Simulation summary

Ti2GaC(0001)/hexagonal MoS2(0001) by r2SCAN+rVV10 (remark: this method failed a lab check: work of separation) => ideal work of separation 3.42 J/m^2